Calculated properties

The etch step *HfF3 + HF(g) → *HfF3-F + H (on 1 O) (HF splitting its H-F bond; once the site has reacted with 3 HF) on pristine amorphous HfO2 surface (surface unit cell of 1.19 nm²) was studied in rev-vdW-DF2//r2SCAN+rVV10 (remark: not checked against measurements; a higher saddle may lie on the way; a lower path may exist; one patch of a glass that a learned potential made; other bonds change too; the product isn't quite the equation's), where its reverse reaction barrier equals 0.63 eV.

an N dangling bond (backed by two Si) near the interface of Si4O5N2 on Si(001) (4.6 Å into the amorphous Si4O5N2 from interface 2, total charge 0, reaction: N• + H2 → N-H + H) was studied in DFT-HSE06 (remark: one path at one site in one model; not checked against measurements), where its Ea,rev equals 0.79 eV.

near-interfacial V_O in model 2 of an amorphous SiO2/InGaZnO4 bilayer, both layers amorphous (6.6 Å into the amorphous InGaZnO4 from interface 1, total charge +1, reaction: H in the O vacancy → the vacancy + H on a nearby anion) was studied in HISS (remark: one path at one site in one model; the products have a lower arrangement; not checked against measurements), where its Ea,rev equals 1.34 eV and its energy of reaction (final minus initial state) equals 0.33 eV.

host O atom near the interface of a-HfO2 on a-InGaZnO4 (0.8 Å into the amorphous HfO2 from interface 1, total charge +1, reaction: O-H → H on another O, sought towards the channel's middle) was studied in DFT-r2SCAN (remark: one path at one site in one model; the products have a lower arrangement; not checked against measurements), where its Ea,rev equals 0.58 eV and its energy of reaction (final minus initial state) equals -0.39 eV.